With ωB97M-V//ωB97X-D3(BJ), we obtain for the dissociative (e,2e) ionization of gas-phase Se(SH) to Se⁺ and neutral SH (remark: not checked against measurements) a thermochemical threshold energy at 0 K of 12.39 eV.

With HSE06, we obtain for Ga on C's site in C (Fd-3m) (remark: not checked against measurements) a lowest stable charge of -1 e.

With RPBE//r²SCAN+rVV10, we obtain for the reaction Cu* + 2 Cl* + 2 CO(g) → Cu vacancy + CuCl2(CO)2(g) at a top Cu atom (originally bonded to 4 Cl) on (001) CuCl2 (1.67 nm² supercell) (remark: not checked against measurements; a lower magnetic state may exist; its electronic state is in doubt) an overall reaction energy per atom removed of 0.65 eV.

With DD-PBE0 on r²SCAN geometries, we obtain for an extra K atom in amorphous ZrSiO4 (charge +1, Fermi level at mid-gap, mean over cells' lowest sites) (remark: not checked against measurements; a learned potential made the glass) a solution energy (against a free K atom) of -4.00 eV.

Calculations on the reaction CH2C* → CH2* + C* on Al/Co-terminated CoAl(110) with rev-vdW-DF2 yield a C-C distance in the transition state (breaking bond) of 2.20 Å, a magnitude of the transition state's imaginary frequency (rigid slab) of 254 cm-1, a net Bader charge on the adsorbate in the transition state of -1.73 e and a zero-point correction to the forward barrier of -0.08 eV.

With RPBE//r²SCAN+rVV10, we obtain for a neutral As atom on Ge's site in H-covered Ge(001)-2×1 (1.28 nm² cell) (remark: r2SCAN+rVV10 missed its lab check) a segregation energy from the ninth atomic layer to the sixth atomic layer (negative if favourable) of -0.01 eV and a segregation energy from the ninth atomic layer to the top atomic layer, with that site's H gone to the gas as ½ H2 (negative if favourable) of -0.97 eV.

With r²SCAN on r²SCAN+rVV10 geometries, we obtain for an O atom (bonded to H and S; donating an H bond to O) of intact adsorbed MeSO3H on Mo(110), with half a layer of O in threefold hollows (2×1) (coverage 0.89 per nm²) (remark: at best metastable, as a reacted form is lower) a Bader charge of O (ground state) of -1.33 e, a Bader charge of O (with the core hole, counting its charge) of -0.78 e and an adsorbate's gain of Bader electrons with the core hole (which overstates the charge transfer) of 0.30.

Calculations on Sc on C's site in 3C-SiC (F-43m) (charge +1, Sc relaxed off the site, like an interstitial beside a vacancy, no free-carrier scattering, 1e20 defects/cm³) with PBEsol (partly with r²SCAN force constants) + T-matrix and Boltzmann transport (remark: the same calculation in r2SCAN missed its lab check on dopants that give free carriers; the defect's scattering is probably a little low; may not be converged in the phonon mesh; from a small supercell, whose images affect the defect strongly) yield a lattice thermal conductivity at 300 K (with only the defect's force-constant change) of 187 W/(m K).